PS2 [P21] by r2SCAN+rVV10 -> computed Kane energy of the transition across the least direct gap 0.38 eV, computed height of the onset of absorption above the band gap 0.17 eV